formula & space group & system & theory & remark & result \\
\hline
HfScN & P3m1, #156 & - & DFT-HSE06 & - & density of states within about 0.4 eV of the Fermi level 0.510 states/eV per atom \\
Ga₂InAg & P4/mmm, #123 & - & DFT-HSE06 & - & density of states within about 0.4 eV of the Fermi level 0.323 states/eV per atom \\
anticotunnite Mg₂Si & - & Cu-for-Mg substitution (12-fold site), site fraction 1/16 & r2SCAN+SOC & - & density of states within about 0.4 eV of the Fermi level 0.216 states/eV per atom \\
Ti8CoIr7Rh8 & P2 & - & DFT-PBEsol & - & formation energy -0.7 eV per atom \\
Cu₃Ag₅(100) slab & I4mm, #107 & 9.9 Å thick layer & DFT-PBEsol & - & density of states within about 0.2 eV of the Fermi level 0.282 states/eV per atom \\
Pt₄Rh₃Cr₂ & C2/m, #12 & - & DFT (LDA) & not the ground state & density of states within about 0.2 eV of the Fermi level 1.274 states/eV per atom; spin polarisation near the Fermi level 23.98 %; largest spin moment on one atom 2.189 μB \\
PtSnVS₆ & Cm, #8 & - & rVV10 & - & formation energy -0.6 eV per atom \\
Al₉FeMg₃Si₅ & P31m, #157 & - & DFT-HSE06 & - & density of states within about 0.4 eV of the Fermi level 0.178 states/eV per atom \\